Relaxed structures from a DFT study of S on P's site at the Ga core of the 30° Shockley partial in GaP (F-43m)

They can include metastable forms and reference structures, such as a clean host or a free molecule. Learned potentials proposed many of the starting structures, and made any amorphous part.

The defect in the dipole's cell (Ga288P287S, charge -1), relaxed in r2SCAN:
576
Lattice="20.6184 -18.908 0.9328 19.5518 18.908 -0.8187 0 0 15.4207" pbc="T T T"
P 12.017 9.044 -0.342
Ga 27.626 9.862 -0.276
P 16.532 5.894 -0.175
Ga 25.44 6.688 -0.193
P 18.743 9.035 -0.156
P 25.417 9.043 -0.199
Ga 14.257 9.824 -0.227
P 14.282 12.197 -0.203
P 21.07 2.745 -0.066
Ga 16.583 3.531 -0.111
Ga 23.283 3.537 -0.089
P 23.225 5.894 -0.143
Ga 18.761 6.674 -0.143
Ga 20.971 9.822 -0.149
P 20.979 12.182 -0.115
Ga 16.529 12.969 -0.127
Ga 23.206 12.977 -0.143
P 23.241 15.333 -0.07
Ga 14.517 0.382 0.034
Ga 21.177 0.386 0.046
P 16.587 15.332 -0.042
Ga 18.835 16.132 -0.014
P 12.334 -0.411 0.105
Ga 25.824 -2.747 0.234
Ga 12.434 -2.763 0.251
P 28.166 -6.678 0.392
Ga 10.291 -5.925 0.419
P 10.258 -3.596 0.407
P 30.419 -3.457 0.395
Ga 30.403 -5.848 0.486
P 8.072 -6.709 0.571
Ga 5.912 -2.759 0.699
Ga 32.678 -2.708 0.83
P 6.019 -0.4 0.877
Ga 3.847 0.395 0.91
P 39.616 -0.407 1.073
Ga 37.427 0.403 1.132
P 32.842 -0.357 1.22
P 4.076 2.759 1.164
Ga 6.356 3.509 1.246
P 6.394 5.886 1.333
Ga 33.155 3.622 1.459
P 33.202 5.964 1.479
Ga 8.647 6.646 1.501
P 10.975 2.688 1.641
P 30.948 2.896 1.617
Ga 28.757 6.746 1.613
P 28.743 9.089 1.629
Ga 10.893 9.85 1.561
Ga 13.192 3.515 1.735
P 13.16 5.887 1.66
P 26.56 5.91 1.725
Ga 15.394 6.674 1.736
P 15.385 9.042 1.714
Ga 24.302 9.823 1.739
P 9.077 -0.541 1.8
P 17.718 2.746 1.838
P 24.405 2.75 1.841
Ga 19.94 3.529 1.849
Ga 26.61 3.55 1.781
P 19.884 5.888 1.793
Ga 22.106 6.675 1.785
P 22.081 9.033 1.775
Ga 17.621 9.821 1.768
P 17.639 12.185 1.802
P 24.299 12.175 1.77
Ga 19.874 12.974 1.821
P 28.882 -0.392 1.888
Ga 24.533 0.392 1.938
P 19.926 15.335 1.903
Ga 22.163 16.138 1.882
P 15.617 -0.396 2.003
P 22.325 -0.404 1.971
Ga 11.163 0.336 2.023
Ga 17.831 0.388 1.976
P 18.01 -16.139 2.127
Ga 20.242 -15.344 2.097
P 20.234 -3.544 2.103
Ga 15.75 -2.752 2.118
Ga 22.455 -2.761 2.109
P 20.301 -12.983 2.17
Ga 15.868 -12.172 2.224
Ga 22.537 -12.201 2.184
P 15.87 -9.82 2.241
P 22.553 -9.837 2.207
Ga 18.092 -9.04 2.203
P 18.069 -6.683 2.182
P 24.78 -6.696 2.223
Ga 13.598 -5.895 2.247
Ga 20.291 -5.902 2.171
P 13.544 -3.542 2.192
P 26.971 -3.54 2.201
Ga 29.197 -2.711 2.245
Ga 24.791 -9.061 2.253
Ga 27.013 -5.904 2.293
Ga 30.922 0.643 2.251
P 29.281 -9.873 2.396
Ga 11.41 -9.032 2.353
P 11.384 -6.68 2.359
P 31.531 -6.672 2.446
Ga 9.162 -2.76 2.356
Ga 6.962 -5.937 2.521
P 6.975 -3.602 2.59
Ga 33.78 -5.915 2.65
P 33.834 -3.548 2.731
Ga 36.102 -2.778 2.827
Ga 7.253 0.368 2.836
P 2.754 -0.401 2.851
Ga 0.555 0.399 2.914
P 36.322 -0.418 3.033
Ga 34.138 0.372 3.128
P 7.479 2.722 3.198
P 34.247 2.757 3.329
Ga 32.093 6.743 3.421
Ga 9.762 3.435 3.486
P 9.773 5.834 3.468
P 29.857 6.029 3.541
P 12.015 9.04 3.514
Ga 29.879 3.71 3.556
Ga 12.008 6.655 3.562
Ga 14.255 9.823 3.631
Ga 27.634 9.845 3.581
P 14.349 2.735 3.701
P 27.725 2.762 3.7
Ga 16.578 3.525 3.747
P 16.526 5.889 3.68
P 23.229 5.893 3.71
Ga 18.757 6.671 3.713
Ga 25.445 6.69 3.659
P 18.74 9.033 3.698
P 25.418 9.044 3.656
Ga 20.969 9.821 3.706
P 14.278 12.195 3.655
P 20.979 12.182 3.74
Ga 16.523 12.969 3.732
Ga 23.207 12.975 3.714
Ga 27.794 0.38 3.829
P 21.073 2.744 3.785
Ga 23.285 3.534 3.762
P 16.577 15.333 3.82
P 23.248 15.335 3.792
Ga 18.822 16.132 3.843
P 18.995 -0.401 3.896
P 25.605 -0.405 3.903
Ga 14.471 0.378 3.928
Ga 21.201 0.386 3.885
P 21.339 -16.14 4.017
Ga 23.588 -15.352 4.028
P 16.894 -3.545 4.039
Ga 19.105 -2.758 4.017
P 12.25 -0.415 4.026
Ga 16.906 -15.342 4.07
P 16.966 -12.981 4.133
P 23.648 -12.987 4.113
Ga 19.191 -12.194 4.104
P 19.204 -9.833 4.127
Ga 21.433 -9.051 4.13
P 21.414 -6.691 4.107
Ga 16.948 -5.9 4.107
Ga 23.644 -5.913 4.135
P 23.588 -3.553 4.059
Ga 12.426 -2.765 4.129
Ga 25.813 -2.756 4.093
Ga 25.896 -12.214 4.18
P 12.541 -9.825 4.249
P 25.918 -9.841 4.195
Ga 14.757 -9.038 4.176
P 14.733 -6.688 4.156
P 28.17 -6.673 4.245
P 30.435 -3.449 4.239
Ga 28.162 -9.056 4.297
Ga 10.268 -5.893 4.31
Ga 30.408 -5.841 4.335
P 10.22 -3.529 4.324
P 8.066 -6.718 4.431
Ga 5.929 -2.785 4.556
Ga 32.721 -2.737 4.663
P 6.104 -0.42 4.742
Ga 30.997 0.631 4.73
Ga 3.899 0.395 4.791
P 39.585 -0.406 4.932
Ga 37.388 0.401 4.999
P 4.08 2.762 5.024
P 33.043 -0.413 5.067
Ga 6.345 3.535 5.102
P 6.391 5.903 5.191
Ga 33.18 3.617 5.274
P 33.21 5.959 5.323
P 30.985 2.874 5.429
Ga 8.645 6.653 5.358
Ga 10.892 9.853 5.415
P 10.936 2.663 5.508
P 13.148 5.868 5.518
Ga 28.753 6.744 5.495
P 28.744 9.082 5.498
Ga 13.184 3.492 5.595
Ga 26.601 3.551 5.614
P 19.887 5.889 5.646
P 26.555 5.909 5.581
Ga 15.387 6.661 5.592
Ga 22.109 6.673 5.637
P 15.38 9.03 5.569
P 22.08 9.03 5.63
Ga 17.618 9.812 5.623
Ga 24.301 9.815 5.595
P 24.292 12.167 5.631
P 29.058 -0.34 5.731
P 17.731 2.746 5.689
P 24.398 2.748 5.696
Ga 19.949 3.53 5.702
P 17.638 12.176 5.654
Ga 19.872 12.968 5.675
Ga 22.152 16.136 5.737
P 15.686 -0.408 5.821
P 22.305 -0.407 5.837
Ga 17.881 0.389 5.808
Ga 24.503 0.39 5.815
P 19.92 15.33 5.753
P 17.999 -16.14 5.982
Ga 20.232 -15.344 5.953
P 20.297 -12.982 6.025
Ga 22.533 -12.197 6.04
P 18.069 -6.686 6.036
Ga 20.29 -5.904 6.026
P 13.581 -3.571 6.027
P 20.232 -3.546 5.959
Ga 15.779 -2.765 5.963
Ga 22.451 -2.764 5.965
Ga 11.169 0.341 6.02
Ga 15.872 -12.174 6.073
P 15.872 -9.822 6.094
P 22.553 -9.833 6.063
Ga 24.792 -9.056 6.112
Ga 18.093 -9.041 6.057
P 24.786 -6.688 6.079
Ga 13.619 -5.923 6.093
Ga 27.022 -5.891 6.145
P 26.992 -3.522 6.052
Ga 29.224 -2.678 6.082
Ga 11.423 -9.078 6.19
P 11.415 -6.74 6.179
P 29.28 -9.869 6.251
P 31.528 -6.67 6.3
Ga 6.959 -5.963 6.385
Ga 9.167 -2.889 6.365
Ga 33.778 -5.917 6.511
P 6.951 -3.622 6.471
P 33.825 -3.55 6.603
Ga 36.087 -2.769 6.688
P 2.734 -0.402 6.687
Ga 0.544 0.403 6.745
Ga 7.067 0.386 6.759
P 36.261 -0.404 6.919
Ga 34.063 0.429 7.026
P 7.458 2.725 7.049
P 9.159 -0.606 7.08
P 34.233 2.79 7.19
P 9.765 5.836 7.324
Ga 32.095 6.717 7.273
Ga 9.759 3.442 7.362
Ga 29.886 3.595 7.385
P 29.876 5.948 7.389
Ga 12.006 6.653 7.419
P 12.013 9.039 7.368
Ga 27.625 9.837 7.44
P 27.705 2.776 7.545
P 16.533 5.894 7.534
Ga 25.44 6.679 7.517
P 25.414 9.033 7.513
Ga 14.256 9.815 7.486
P 14.283 12.186 7.507
Ga 27.871 0.427 7.62
P 14.374 2.736 7.552
P 21.075 2.743 7.643
Ga 16.595 3.534 7.597
Ga 23.287 3.534 7.62
P 23.225 5.891 7.567
Ga 18.763 6.673 7.567
P 18.74 9.033 7.554
Ga 20.968 9.818 7.562
P 20.971 12.177 7.597
Ga 16.527 12.962 7.583
Ga 23.196 12.966 7.573
P 23.216 15.322 7.649
P 25.664 -0.394 7.733
Ga 14.626 0.386 7.748
P 16.585 15.326 7.663
Ga 18.828 16.13 7.696
P 12.472 -0.45 7.827
P 18.991 -0.401 7.761
Ga 21.194 0.385 7.751
P 21.335 -16.139 7.87
Ga 16.904 -15.338 7.927
Ga 23.583 -15.349 7.888
P 16.899 -3.55 7.899
P 23.595 -3.546 7.913
Ga 19.109 -2.759 7.875
Ga 25.822 -2.748 7.939
P 16.963 -12.978 7.99
P 23.645 -12.985 7.968
Ga 19.189 -12.192 7.96
Ga 25.894 -12.218 8.046
P 19.203 -9.831 7.983
Ga 14.755 -9.052 8.032
Ga 21.433 -9.049 7.986
P 14.736 -6.7 8.016
P 21.417 -6.688 7.963
Ga 16.95 -5.906 7.964
Ga 23.648 -5.908 7.99
Ga 12.494 -2.816 7.971
P 12.539 -9.846 8.108
P 25.917 -9.844 8.055
P 28.166 -6.674 8.101
Ga 10.324 -6.059 8.147
P 30.419 -3.453 8.095
Ga 28.159 -9.058 8.153
Ga 30.403 -5.845 8.189
P 10.348 -3.75 8.156
P 8.074 -6.735 8.288
Ga 5.877 -2.782 8.423
Ga 32.684 -2.721 8.516
P 5.922 -0.416 8.624
Ga 3.77 0.409 8.668
P 39.601 -0.408 8.777
Ga 37.416 0.401 8.825
P 32.865 -0.368 8.926
P 4.062 2.764 8.887
Ga 6.347 3.509 8.981
Ga 33.161 3.607 9.148
P 6.39 5.884 9.054
P 33.203 5.951 9.191
Ga 8.643 6.647 9.221
P 10.989 2.682 9.345
P 30.952 2.886 9.325
Ga 28.759 6.729 9.325
P 28.748 9.07 9.344
Ga 10.892 9.848 9.271
P 9.224 -0.618 9.364
Ga 13.213 3.515 9.445
P 13.162 5.885 9.37
P 26.559 5.903 9.438
Ga 15.398 6.671 9.448
P 15.384 9.037 9.426
Ga 24.305 9.821 9.45
P 17.732 2.748 9.546
Ga 26.611 3.545 9.49
P 19.888 5.891 9.502
Ga 22.109 6.676 9.495
P 22.083 9.033 9.485
Ga 17.621 9.816 9.48
P 17.635 12.179 9.513
P 24.302 12.174 9.482
Ga 19.868 12.967 9.534
P 28.888 -0.384 9.599
P 24.406 2.748 9.553
Ga 19.95 3.533 9.558
P 19.908 15.327 9.614
Ga 22.138 16.132 9.601
P 15.698 -0.406 9.705
P 22.327 -0.403 9.688
Ga 11.324 0.348 9.699
Ga 17.888 0.391 9.683
Ga 24.536 0.39 9.652
P 18.003 -16.141 9.834
Ga 20.234 -15.342 9.809
P 20.236 -3.544 9.817
Ga 15.791 -2.765 9.825
Ga 22.456 -2.761 9.821
P 20.295 -12.981 9.88
Ga 15.867 -12.178 9.931
Ga 22.532 -12.198 9.897
P 22.551 -9.835 9.919
Ga 18.091 -9.042 9.914
P 18.069 -6.686 9.895
P 24.779 -6.693 9.936
Ga 20.291 -5.903 9.883
P 13.597 -3.577 9.902
P 26.97 -3.538 9.911
Ga 29.194 -2.705 9.936
Ga 30.949 0.623 9.918
P 15.87 -9.826 9.954
Ga 24.789 -9.06 9.97
Ga 13.625 -5.93 9.954
Ga 27.013 -5.902 10.002
Ga 9.217 -2.906 10.034
P 29.279 -9.872 10.107
Ga 11.432 -9.099 10.062
P 11.431 -6.769 10.069
P 31.53 -6.671 10.152
Ga 6.969 -5.943 10.235
P 6.982 -3.598 10.3
Ga 33.783 -5.93 10.359
P 33.845 -3.551 10.424
Ga 36.116 -2.79 10.536
Ga 7.236 0.32 10.508
P 2.676 -0.408 10.569
Ga 0.502 0.406 10.624
P 36.331 -0.428 10.755
Ga 34.17 0.391 10.761
P 7.517 2.675 10.893
P 34.239 2.753 11.046
Ga 32.098 6.731 11.138
Ga 9.796 3.424 11.216
P 9.778 5.826 11.173
P 12.015 9.04 11.223
Ga 29.884 3.697 11.268
P 29.861 6.017 11.258
Ga 12.012 6.654 11.273
Ga 14.256 9.82 11.343
Ga 27.634 9.843 11.289
P 14.368 2.741 11.408
P 27.727 2.761 11.415
P 16.534 5.893 11.39
P 23.229 5.893 11.421
Ga 18.763 6.673 11.423
Ga 25.444 6.689 11.37
P 18.743 9.034 11.409
P 25.419 9.042 11.366
Ga 20.971 9.821 11.417
P 14.278 12.195 11.368
P 20.979 12.18 11.449
Ga 16.524 12.963 11.445
Ga 23.205 12.975 11.424
Ga 27.8 0.38 11.546
P 21.074 2.745 11.497
Ga 16.591 3.531 11.454
Ga 23.285 3.535 11.474
P 16.577 15.327 11.535
P 23.243 15.33 11.493
P 19.001 -0.399 11.624
P 25.611 -0.404 11.621
Ga 14.546 0.383 11.598
Ga 21.205 0.388 11.605
Ga 18.821 16.13 11.559
P 21.328 -16.137 11.729
Ga 19.111 -2.757 11.734
P 12.363 -0.424 11.67
Ga 16.909 -15.346 11.78
Ga 23.58 -15.347 11.753
P 16.96 -12.984 11.846
P 23.643 -12.983 11.826
Ga 19.188 -12.195 11.816
P 19.2 -9.833 11.84
Ga 21.43 -9.05 11.843
P 21.412 -6.689 11.821
Ga 16.952 -5.902 11.823
Ga 23.643 -5.911 11.848
P 23.589 -3.55 11.773
P 16.901 -3.546 11.763
Ga 12.459 -2.784 11.81
Ga 25.815 -2.756 11.806
Ga 25.897 -12.223 11.906
P 25.92 -9.846 11.91
Ga 14.759 -9.043 11.893
P 14.739 -6.693 11.881
P 12.546 -9.84 11.981
Ga 28.162 -9.058 12.01
P 28.17 -6.671 11.956
Ga 10.304 -5.961 11.983
Ga 30.411 -5.851 12.046
P 10.286 -3.628 11.975
P 30.422 -3.442 11.95
P 8.078 -6.721 12.138
Ga 5.913 -2.756 12.266
Ga 32.713 -2.843 12.359
P 6.026 -0.403 12.424
Ga 30.978 0.64 12.395
Ga 3.849 0.389 12.475
P 39.568 -0.408 12.655
Ga 37.385 0.413 12.719
P 4.081 2.752 12.731
S 33.088 -0.423 12.781
Ga 6.373 3.471 12.824
P 6.401 5.861 12.898
Ga 33.178 3.623 12.992
P 33.21 5.963 13.046
Ga 8.649 6.64 13.068
Ga 10.892 9.848 13.125
P 9.076 -0.557 13.212
P 10.982 2.678 13.208
P 30.993 2.863 13.154
P 13.161 5.884 13.225
Ga 28.752 6.75 13.205
P 28.744 9.089 13.208
Ga 13.199 3.512 13.303
Ga 26.6 3.554 13.328
P 26.555 5.912 13.292
Ga 15.395 6.671 13.302
Ga 22.109 6.676 13.349
P 15.386 9.038 13.28
P 22.083 9.034 13.34
Ga 17.623 9.816 13.334
Ga 24.305 9.825 13.304
P 24.303 12.177 13.335
P 17.728 2.749 13.403
P 24.398 2.75 13.408
Ga 19.947 3.531 13.414
P 19.888 5.891 13.357
P 17.641 12.178 13.367
Ga 19.875 12.969 13.386
Ga 22.159 16.136 13.444
P 15.662 -0.399 13.549
P 29.078 -0.348 13.453
Ga 17.863 0.391 13.531
Ga 24.5 0.392 13.532
P 19.925 15.33 13.464
P 22.302 -0.405 13.556
Ga 11.162 0.318 13.573
P 17.998 -16.134 13.696
Ga 20.234 -15.34 13.667
P 20.295 -12.979 13.737
Ga 20.288 -5.902 13.741
P 20.23 -3.544 13.678
Ga 15.767 -2.756 13.677
Ga 22.45 -2.762 13.681
Ga 15.873 -12.171 13.788
Ga 22.533 -12.195 13.753
P 15.87 -9.82 13.814
P 22.554 -9.831 13.774
Ga 24.794 -9.055 13.823
Ga 18.091 -9.039 13.772
P 18.066 -6.683 13.755
P 24.787 -6.687 13.789
Ga 13.611 -5.905 13.807
P 13.567 -3.552 13.75
P 26.993 -3.522 13.765
Ga 29.226 -2.687 13.815
Ga 11.42 -9.059 13.914
P 11.407 -6.719 13.908
Ga 27.024 -5.892 13.859
Ga 9.174 -2.76 13.906
P 29.281 -9.877 13.96
P 31.526 -6.67 14.013
Ga 6.967 -5.929 14.086
Ga 33.774 -5.916 14.22
P 6.978 -3.592 14.156
P 33.82 -3.531 14.324
Ga 36.092 -2.772 14.4
P 2.727 -0.404 14.393
Ga 7.304 0.314 14.431
Ga 0.546 0.403 14.461
P 36.255 -0.404 14.628
Ga 34.098 0.473 14.844
P 7.507 2.689 14.771
P 34.236 2.818 14.911
P 9.778 5.835 15.03
Ga 32.087 6.738 14.994
Ga 9.781 3.435 15.063
Ga 29.883 3.603 15.107
P 29.873 5.956 15.098
Ga 12.011 6.659 15.126
Ga 27.875 0.428 15.34
P 14.361 2.742 15.264
P 27.705 2.777 15.257
P 25.667 -0.393 15.441
P 18.967 -0.399 15.483
P 21.34 -16.139 15.578
Ga 23.591 -15.351 15.593
Ga 16.918 -15.329 15.644
P 16.88 -3.54 15.618
P 23.597 -3.545 15.624
Ga 19.094 -2.756 15.59
P 16.966 -12.972 15.704
P 23.648 -12.986 15.675
Ga 19.193 -12.189 15.674
Ga 25.902 -12.228 15.745
P 19.206 -9.829 15.695
Ga 14.748 -9.036 15.748
Ga 21.435 -9.048 15.698
P 14.722 -6.682 15.736
P 21.418 -6.687 15.674
Ga 16.939 -5.897 15.679
Ga 23.649 -5.907 15.7
P 25.92 -9.851 15.759
P 12.53 -9.82 15.833
Ga 28.161 -9.062 15.862
